Calculated properties

When a C atom (bonded to 3 H and O) of intact adsorbed SiMe3(OMe) on amorphous Al2O3 surface with OH at an areal density of 7.2 nm⁻² (coverage 0.90 per nm²) is calculated with r²SCAN+rVV10 (remark: one small patch, and a learned potential made the glass; the surface is metastable, as it has a lower form), the length of the C–H bond is 1.09 angstrom, the length of the C–O bond is 1.45 angstrom and the vertical offset Δz from the highest non-H atom of the pre-adsorption surface is 0.3 angstrom.
We ran r²SCAN+rVV10 on a C atom (in C3H8ClOSi; bonded to 3 H and C) of the adsorbed product of the step O-Si(nPr)Cl2* + H2O → O-Si(nPr)Cl(OH)* + HCl (earlier: Si(nPr)Cl3 binds at O-H and loses Cl as HCl) on low-cristobalite SiO2 (101) facet terminated by single silanols at 4.9/nm² (coverage 0.61 per nm²) (remark: the product may have lower forms) and found that its length of the C–H bond is 1.09 angstrom, its interatomic distance between bonded C atoms is 1.52 angstrom and its vertical offset Δz from the highest non-H atom of the pre-adsorption surface is 1.6 angstrom.
We ran r²SCAN+rVV10 on a C atom (bonded to 3 H and Si; one of 3 alike) of intact adsorbed trimethyl(pyrrolidino)silane on amorphous HfO2 surface with OH at an areal density of 6.7 nm⁻² (coverage 0.84 per nm²) (remark: one small patch, and a learned potential made the glass) and found that its length of the C–H bond is 1.09 angstrom, its length of the C–Si bond is 1.87 angstrom and its vertical offset Δz from the highest non-H atom of the pre-adsorption surface is 1.3 angstrom.
We ran r²SCAN+rVV10 on a C atom (bonded to H, 2 C and Co, and to Mo of the surface) of intact adsorbed CoCp2 on bare Mo(110) (coverage 0.89 per nm²) (remark: partly dissociated, with a bond stretched by over 18%) and found that its length of the C–H bond is 1.13 angstrom, its smallest bonded C–C distance is 1.43 angstrom, its maximum C–C bond length is 1.50 angstrom, its length of the C–Co bond is 2.15 angstrom, its adsorbate–substrate bond distance d(C–Mo) is 2.26 angstrom and its vertical offset Δz from the highest non-H atom of the pre-adsorption surface is 2.3 angstrom.
We ran r²SCAN+rVV10 on a C atom (bonded to 3 H, and to 3 Ru of the surface) of intact adsorbed CH2 on Ru(0001), with a full layer of H in fcc hollows (coverage 0.99 per nm²) (remark: a bond of the surface opens) and found that its length of the C–H bond is 1.10 angstrom, its d_min(C_ads–Ru_surf) is 2.32 angstrom, its maximum C–Ru bond distance to the substrate is 2.33 angstrom and its vertical offset Δz from the highest non-H atom of the pre-adsorption surface is 1.8 angstrom.
When a C atom (in CH3; bonded to 3 H, and to Si of the surface) of reacted AlMe3 (split into C2H6AlCl (with Cl from the slab, with no bond to the surface) and CH3 (on Si)) on Si(100)-(2×1) with two Cl atoms per dimer, one at each end (coverage 0.85 per nm²) is calculated with r²SCAN+rVV10 (remark: other products may be lower), the length of the C–H bond is 1.09 angstrom, the adsorbate–substrate bond distance d(C–Si) is 1.88 angstrom and the vertical offset Δz from the highest non-H atom of the pre-adsorption surface is -0.1 angstrom.
We ran r²SCAN+rVV10 on a C atom (bonded to 3 H and C; one of 2 alike) of intact adsorbed Ru(EtCp)2 on bare, unpassivated amorphous InGaZnO4 (coverage 0.86 per nm²) (remark: one small patch, and a learned potential made the glass; a bond of the surface opens) and found that its length of the C–H bond is 1.09 angstrom, its interatomic distance between bonded C atoms is 1.52 angstrom and its vertical offset Δz from the highest non-H atom of the pre-adsorption surface is 3.3 angstrom.
We ran r²SCAN+rVV10 on a C atom (in C5H5Mg; bonded to H and 2 C; one of 3 alike) of the adsorbed product of the step N-H* + MgCp2 → N-Mg(C5H5)* + CpH on β-Si3N4(0001) surface with 6.0 NH2 and 6.0 NH groups per nm² (coverage 0.67 per nm²) (remark: the product may have lower forms) and found that its length of the C–H bond is 1.08 angstrom, its interatomic distance between bonded C atoms is 1.41 angstrom and its vertical offset Δz from the highest non-H atom of the pre-adsorption surface is 3.0 angstrom.